(diisopropylamino)silane adsorbed on a full inhibitor layer of aniline (bound by aniline → C6H6N* + ½ H2; 2.0 per nm²), less one molecule per cell, on bare W(110) (1.48 nm² cell) was studied in transition-state theory on optB88-vdW//r²SCAN+rVV10 (remark: not checked against measurements; with estimated vibrations), where its Arrhenius Ea for molecular desorption at 250 °C equals 3.13 eV, its log10 k_des (k_des in s⁻¹) for desorption of the intact molecule at 150 °C equals -18.6, its log10 k_des (k_des in s⁻¹) for desorption of the intact molecule at 250 °C equals -11.4 and its log10 k_des (k_des in s⁻¹) for desorption of the intact molecule at 350 °C equals -6.6.